DFT results

| compound | system | method | remark | result |
|---|---|---|---|---|
| gas-phase formation of Sc(NH2NH)Br2 and HBr from ScBr3 and N2H4 by protonolysis | - | collision-limit rate theory on r²SCAN-D4//ωB97X-D3(BJ) | the same calculation in ωB97M-V missed its lab check on rates; no saddle was found, and the real rate may be far lower; the pair may be trapped as a complex; a second search found a slower path, over a saddle | common logarithm of an upper bound on the second-order rate coefficient in cm³ molecule⁻¹ s⁻¹ at 100 °C in the infinite-pressure limit -12.5; common logarithm of an upper bound on the second-order rate coefficient in cm³ molecule⁻¹ s⁻¹ at 200 °C in the infinite-pressure limit -11.8; common logarithm of an upper bound on the second-order rate coefficient in cm³ molecule⁻¹ s⁻¹ at 300 °C in the infinite-pressure limit -11.4; common logarithm of an upper bound on the second-order rate coefficient in cm³ molecule⁻¹ s⁻¹ at 400 °C in the infinite-pressure limit -11.1 |
| CH3C(CH2)N* → CH3CN* + CH2* on Ni/Si-terminated NiSi(111) | - | harmonic transition-state theory on optB88-vdW//rev-vdW-DF2 | the same calculation in rev-vdW-DF2 missed its lab check on barriers; the surface itself rearranges | log10 of the forward rate constant in s⁻¹ at 200 °C -3.3; log10 of the forward rate constant in s⁻¹ at 300 °C -0.5; log10 of the forward rate constant in s⁻¹ at 400 °C 1.5; log10 of the backward rate constant in site⁻¹ s⁻¹ at 300 °C and unit coverages 0.2 |
| Ti-doped polar orthorhombic Hf0.5Zr0.5O2 (Pca2₁) with Ti on 6.25% of cation sites | (001)-oriented film at +1% epitaxial strain, biaxial, one Hf15Zr15Ti2O64 special quasirandom structure, uniform switching in which polar layers become spacers and vice versa | DFT (r2SCAN) | not checked against measurements | ferroelectric switching energy barrier 21.0 meV per formula unit; energy of the switched state relative to the initial state, with the dopant sites unchanged -0.1 meV per formula unit; switched charge density along c divided by two (Ps) 44.6 μC/cm2 |
| Al(CH3)2 surface species on a RuAl(100) slab with aluminum termination | - | rev-vdW-DF2 | this method missed its lab check | ΔEf (vs. Al(s), CH4(g), H2(g)) 0.85 eV |
| TiCp2Me2 adsorbed on α-cristobalite SiO2(101) with 4.9 single silanols per nm² | coverage 0.61 per nm², intact | r²SCAN+rVV10 | - | deformation energy of the surface 0.13 eV; adsorbate deformation energy 0.01 eV; E_int between the deformed adsorbate and surface -0.97 eV; nonlocal correlation contribution to the adsorption energy (dispersion) -0.46 eV |
| Σ17 (223)[1-10] symmetric tilt grain boundary in bcc Nb | - | DFT (r2SCAN) | this method missed its lab check | grain boundary formation energy 0.929 J m-2; interface excess volume per area 0.07 angstrom |
| complexation of aqueous TaO(OH)3(H2O)2 by C4H6O6 to form Ta(C4H4O6)(OH)3(H2O) plus 2 H2O | ligand, in any protonation state: L-tartrate | ωB97M-V/C-PCM//B3LYP-D4 with no outer waters | not checked against measurements, and ωB97M-V/SMD's mean absolute error on binding constants is 8.1 log units | decimal logarithm of the equilibrium constant K at 25 °C 14.0 |
| Al2SiO5 with an amorphous structure | one N2 molecule, at the saddle point of the bottleneck found in one amorphous cell, encircled by 4 Al, 2 Si and 6 O atoms, centered 1.57 Å from the closest unperturbed network atom, N and O making the closest contact at 2.40 Å | r²SCAN+rVV10 | a learned potential made the glass; bonds of the glass change; a lower path may be missing | guest harm. vib. freq. (highest, glass fixed) 2410 cm-1; 2nd highest harmonic frequency of the guest (host atoms fixed) 350 cm-1; ω_harm of the guest (3rd highest mode, fixed host) 290 cm-1; 4th highest guest harmonic frequency in the frozen-host approximation 280 cm-1; 5th highest guest harmonic frequency in the frozen-host approximation 210 cm-1 |
| tungsten disilicide | (2 2 -1) surface plane, C11b structure, unreconstructed, vicinal to (110), lowest-energy edge termination in PBEsol at midway chemical potentials, whose least coordinated atom is Si with 5 neighbours, with 1 more Si atom per period than the crystal and its terraces would have | r²SCAN+rVV10 on rescaled PBEsol geometries | not checked against measurements | vacuum work function 4.35 eV |
| gaseous TeH(OMe)⁺ | doublet, cation of: hydrido(methoxo)tellurium | ωB97X-D3(BJ) | - | vibrational zero-point energy 1.327 eV; min. harmonic vib. freq. 25 cm-1; max. harmonic vib. freq. 3207 cm-1 |
| gas-phase ion-pair formation e⁻ + InMeEt → InEt⁺ + CH3⁻ + e⁻ | - | r²SCAN-D4//ωB97X-D3(BJ) | not checked against measurements | minimum energy thermochemically required for the reaction at 0 K 8.05 eV |
| Cu(111) with an adatom | reaction Cu* + HCl(g) + PEt3(g) → CuCl(PEt3)(g) + 0.5 H2(g) at the added Cu atom (originally bonded to 3 Cu), 1.37 nm² cell | rev-vdW-DF2//r²SCAN+rVV10 | not checked against measurements | net reaction energy per atom removed -1.22 eV |
| GeO2 film on the Ge(001) substrate in model 2 | Ge atom (bonded to 4 O at 1.74 to 1.77 Å; 4.8 Å into the amorphous GeO2 from the interface) in a stack | HSE06 ΔSCF | atoms' shifts narrowly missed their lab check; one small model of the interface; includes this model's interface dipole | Ge 2p CLS vs. mean BE inside the Ge 2.23 eV |
| the reaction SiH3SiH* → SiH3* + SiH* on Si-terminated tetragonal MoSi2(112) | - | optB88-vdW//rev-vdW-DF2 | the same calculation in rev-vdW-DF2 missed its lab check | reaction barrier measured from the adsorbed reactant 0.69 eV |
| a-La2O3/a-HfO2 stack | model's 8 O atoms bonded to two Hf and two La in the amorphous HfO2 in a stack | PBEsol on HSE06 geometries | atoms' shifts narrowly missed their lab check; one small model of the interface; includes this model's interface dipole | avg. initial-state O 1s CLS vs. mean BE in the a-La2O3 interior 0.76 eV; minimum O 1s binding-energy shift in the initial-state approximation, referenced to the mean line inside the amorphous La2O3 layer 0.59 eV; maximum initial-state O 1s core-level shift relative to the mean line inside the amorphous La2O3 1.02 eV |
| polar orthorhombic (space group No. 29, Pca2_1) Hf0.5Zr0.5O2 containing W on 6.25% of cation sites and compensating cation-site vacancies on 3.12% of cation sites | fully relaxed, single Zr15Hf14W2O64 SQS | hybrid DFT (HSE06) | not checked against measurements | unit-cell parameter a 5.273 angstrom; b 5.027 angstrom; lattice constant c 5.063 angstrom |